Formula & Space group & Theory & Result \\
\hline
Ni2Pt3O8 & C2/m & r²SCAN+U & magnitude of the Ni spin magnetic moment with spin-orbit coupling 1.65 μB \\
TlLa2FeO6 & P2_1/c & r²SCAN+U & magnitude of the Fe spin magnetic moment with spin-orbit coupling 3.97 μB \\
Cr5Ir & Cmmm & r2SCAN & magnitude of the Cr spin magnetic moment with spin-orbit coupling 2.62 μB; magnitude of the Ir spin magnetic moment with spin-orbit coupling 0.16 μB; net μ_spin (SOC) 3.06 μB per formula unit \\
Ti3V2W(PO4)6 & R3 & r²SCAN+U & magnitude of the V spin magnetic moment with spin-orbit coupling 2.31 μB; magnitude of the W spin magnetic moment with spin-orbit coupling 1.42 μB; net μ_spin (SOC) 3.96 μB per formula unit \\
CuNiTeO6 & P4_2nm & r²SCAN+U & magnitude of the Cu spin magnetic moment with spin-orbit coupling 0.99 μB; magnitude of the Ni spin magnetic moment with spin-orbit coupling 1.03 μB; magnitude of the O spin magnetic moment with spin-orbit coupling 0.17 μB; net μ_spin (SOC) 1.00 μB per formula unit \\
CeAuSi & P-6m2 & r2SCAN & magnitude of the Ce spin magnetic moment with spin-orbit coupling 0.99 μB; net μ_spin (SOC) 1.17 μB per formula unit \\
Sr2FeSnO6 & P4/mmm & r²SCAN+U & magnitude of the Fe spin magnetic moment with spin-orbit coupling 3.55 μB; net μ_spin (SOC) 4.00 μB per formula unit \\
Pa2TeS & R-3m & r2SCAN & magnitude of the Pa spin magnetic moment with spin-orbit coupling 0.00 μB; net μ_spin (SOC) 0.00 μB per formula unit \\
ThPu2C2 & R-3m & r2SCAN & magnitude of the Pu spin magnetic moment with spin-orbit coupling 4.13 μB; magnitude of the C spin magnetic moment with spin-orbit coupling 0.17 μB \\
ScMn6Sn6 & P6/mmm & r2SCAN & magnitude of the Mn spin magnetic moment with spin-orbit coupling 3.50 μB \\
Na3SrEu2Sb3 & Amm2 & r²SCAN+rVV10 & magnitude of the Eu spin magnetic moment with spin-orbit coupling 6.91 μB; net μ_spin (SOC) 13.95 μB per formula unit \\
Ta2NiZn3 & P6_3/mmc & r2SCAN & magnitude of the Ta spin magnetic moment with spin-orbit coupling 0.27 μB; magnitude of the Ni spin magnetic moment with spin-orbit coupling 0.36 μB; net μ_spin (SOC) 1.07 μB per formula unit \\